| Compound | Symmetry | System | Functional | Remark | Result |
|---|---|---|---|---|---|
| trigonal In3BP3Sb | P3m1, No. 156 | on the lattice of Ga3BP3Sb | HSE06 | - | lowest optical phonon at the zone centre (negative if imaginary) -87.72 cm⁻¹ |
| Ba3Sr3P3ICl2 | Cm | - | HSE12 | - | calculated band gap 2.41 eV |
| C3GeSi6 | R3m | - | SCAN+rVV10 | doubtful: it includes the strain energy of another functional's geometry | energy of formation 0.31 eV per atom |
| trigonal MgHg2STe2 | P3m1, No. 156 | - | r2SCAN | - | energy of formation -0.56 eV per atom |
| tetragonal BaAl2AuZn | I4mm, No. 107 | - | PET-MAD-S 1.6 (machine-learned potential) | - | volume 22.5 Å³ per atom |
| tetragonal CuAgIn4 | P4/mmm, No. 123 | - | HSEsol | - | lowest optical phonon at the zone centre (negative if imaginary) 71.13 cm⁻¹ |
| 1T-NbTe2 | P-3m1, No. 164 | - | vdW-DF-cx | - | density of states within about 0.2 eV of the Fermi level 0.680 states/eV per atom; mean Fermi velocity 4.383 10⁵ m/s |
| LiTlMoF6 | P312 | - | PBEsol | - | lowest optical phonon at the zone centre (negative if imaginary) 45.04 cm⁻¹ |
| cubic K2NaIrF6 | Fm-3m, No. 225 | - | PBEsol | without LO-TO splitting | top optical phonon 584 cm⁻¹ |
| orthorhombic TaRuN2 | Pmma, No. 51 | - | PBEsol | - | calculated band gap 0.00 eV |
| monoclinic K2AuCoO4 | Pm, No. 6 | - | r2SCAN | - | volume 18.3 Å³ per atom |
| orthorhombic ordered Hf0.75Ti0.25C | Cmmm, No. 65 | - | MACE-MPA-0 (machine-learned potential) | - | lowest optical phonon at the zone centre (negative if imaginary) 127.6 cm⁻¹ |
| monoclinic ordered PbS0.2Te0.8 | C2/m, No. 12 | - | rSCAN | - | energy of formation -0.52 eV per atom |
| tetragonal LaSnO | P4/nmm, No. 129 | - | r2SCAN | - | resistivity times mean free path, ρλ (along c) 148.1 10⁻¹⁶ Ω m² |
| orthorhombic Al4P2AsSb | Amm2, No. 38 | -1.5% biaxial strain in the (001) plane | M06-2X | - | calculated band gap 3.08 eV |
| orthorhombic ordered Sn0.125Si0.875 | Pmm2, No. 25 | at 1 GPa | HSE06 | - | calculated band gap 0.82 eV |